Ba3GdInS6(05-54) surface (space group R-3c, rhombohedral), outermost layer S, subsurface S and S, from the bulk band edges by r2SCAN+rVV10 -> VBM depth below vacuum 5.4 eV
Ca6Te5Se(10-1) surface (space group C2/m, monoclinic), outermost layer Ca, subsurface Ca4Te5Se, from the bulk band edges by HSE06 -> VBM depth below vacuum 4.9 eV
Ba12Cl5F19 (space group P-62m), (10-10) surface, ending in F over BaF, from the bulk band edges by r²SCAN -> VBM depth below vacuum 6.5 eV
HgZnSe2 (space group Pna21), (100) surface, ending in HgZnSe2 over HgZnSe2, from the bulk band edges by r2SCAN+rVV10 -> VBM depth below vacuum 5.7 eV
MgScAlO4(11-20) surface (space group R3m, rhombohedral), outermost layer MgScAlO4, subsurface MgScAlO4, from the bulk band edges by HSE06 -> VBM depth below vacuum 6.7 eV
BaSrSiS4(001) surface (space group P21/m, monoclinic), outermost layer Ba, subsurface S, from the bulk band edges by r2SCAN+rVV10 -> VBM depth below vacuum 4.2 eV
dimagnesium silicate (Mg2SiO4) (space group P-3m1, trigonal), (10-10) face, outermost layer a half-occupied layer of Mg, subsurface 2 O, from the bulk band edges by HSE06 -> VBM depth below vacuum 4.4 eV
orthorhombic Gd2TiO5(210) surface, outermost layer 3 O, subsurface O, from the bulk band edges by HSE06 -> VBM depth below vacuum 7.2 eV
wurtz-stannite Li2CdSiS4(010) surface, outermost layer Li2S2, subsurface S, from the bulk band edges by r²SCAN -> VBM depth below vacuum 6.2 eV
Ba5Nb4O15 (space group P-3m1), (10-10) surface, ending in half a plane of O over Ba2NbO2, from the bulk band edges by r²SCAN -> VBM depth below vacuum 5.7 eV
stannous sulfide (SnS) (space group Cmcm, orthorhombic), (010) face, outermost layer Sn, subsurface S, from the bulk band edges by HSE06 -> VBM depth below vacuum 5.1 eV; vs measured: SnS (Pnma): ionisation energy 4.71 eV (single crystal, 300 K, XPS)
SrScSi4N7(10-10) surface (space group P63mc, hexagonal), outermost layer N, subsurface SrSi (out of SrScSi), 2 N, Sc (out of SrScSi), 2 Si, 2 N and Si2N3, from the bulk band edges by r²SCAN -> VBM depth below vacuum 4.4 eV
Tl2HgSnSe4(100) surface (space group I-42m, tetragonal), outermost layer 2 Se, subsurface Tl2HgSn, from the bulk band edges by HSE06 -> VBM depth below vacuum 5.5 eV
calcium-ferrite-type CaGa2O4(001) surface, outermost layer O, subsurface O and 2 Ga, from the bulk band edges by r²SCAN -> VBM depth below vacuum 5.6 eV
wurtzite-stannite CZGeS(110) surface (space group Pmn21, orthorhombic), outermost layer ZnS, subsurface CuS, from the bulk band edges by HSE06 -> VBM depth below vacuum 5.5 eV
KHgSbS3 (space group C2/c), (11-3) surface, ending in half a plane of K over S, from the bulk band edges by r2SCAN+rVV10 -> VBM depth below vacuum 4.9 eV
Y2As4O9(010) surface (space group P-1, triclinic), outermost layer O, subsurface Y, from the bulk band edges by HSE06 -> VBM depth below vacuum 6.5 eV
Na2ThF6(01-11) surface (space group P321, trigonal), outermost layer a half-occupied layer of F, subsurface F and F, from the bulk band edges by HSE06 -> VBM depth below vacuum 10.7 eV
ZnAl4O7 (space group C2/c), (110) surface, ending in O over Al, from the bulk band edges by HSE06 -> VBM depth below vacuum 8.0 eV
BaIn2P2(001) surface (space group P21/m, monoclinic), outermost layer Ba, subsurface In, from the bulk band edges by HSE06 -> VBM depth below vacuum 3.6 eV
BiB2O4F(2-1-11) surface (space group P32, trigonal), outermost layer O, subsurface O and O, from the bulk band edges by r²SCAN -> VBM depth below vacuum 7.4 eV
MgHg2CdS4 (space group I-42m), (102) surface, ending in MgHg2CdS4 over MgHg2CdS4, from the bulk band edges by HSE06 -> VBM depth below vacuum 6.5 eV
Ba2SnS4(010) surface (space group P21/c, monoclinic), outermost layer S, subsurface S, from the bulk band edges by HSE06 -> VBM depth below vacuum 6.3 eV
BiSb3S6(10-1) surface (space group P21/m, monoclinic), outermost layer S, subsurface Sb and S, from the bulk band edges by HSE06 -> VBM depth below vacuum 5.9 eV
Hf2Ru3Sb2(01-12) surface (space group R3m, rhombohedral), outermost layer Ru, subsurface 2 Hf, from the bulk band edges by r²SCAN -> VBM depth below vacuum 3.8 eV
BaAg2SnTeSe3(01-1) surface (space group P1, triclinic), outermost layer a half-occupied layer of Ba, subsurface Se, from the bulk band edges by r2SCAN+rVV10 -> VBM depth below vacuum 3.2 eV
Cs3Au2Br11(001) surface (space group P21/c, monoclinic), outermost layer Br, subsurface Br and AuBr, from the bulk band edges by r2SCAN+rVV10 -> VBM depth below vacuum 6.7 eV
BaCdS2 (space group Pnma), (001) surface, ending in S over Cd, from the bulk band edges by HSE06 -> VBM depth below vacuum 6.4 eV
double perovskite Ca2CrTaO6(001) surface, outermost layer 2 O, subsurface CrTa, from the bulk band edges by HSE06 -> VBM depth below vacuum 6.3 eV
bismuth(V) fluoride (BiF5) (space group I4/m, tetragonal), (100) face, outermost layer F, subsurface F, from the bulk band edges by HSE06 -> VBM depth below vacuum 12.2 eV
ordered PbZr0.2Ti0.8O3(130) surface (space group Cmm2, orthorhombic), outermost layer O, subsurface TiO, from the bulk band edges by HSE06 -> VBM depth below vacuum 5.9 eV
Mg2CdTeSe2(100) surface (space group Cmc21, orthorhombic), outermost layer MgSe, subsurface MgSe, from the bulk band edges by HSE06 -> VBM depth below vacuum 6.5 eV